First-principles data

Calculations on MgCrO4 (magnesium chromate) (space group Cmcm) (-2% [001] uniaxial strain) with DFT-PBEsol yield a hole mass (harmonic mean over directions) of 2.034 m_e, an energy relative to the unstrained cell of 1.518 meV/atom and a uniaxial stress, positive in tension of -1.721 GPa.
Calculations on the titanium tungsten oxide TiWO5 (space group Pmc2_1) with PBE+U (remark: doubtful) yield a hole mass (harmonic mean over directions) of 3.555 m_e.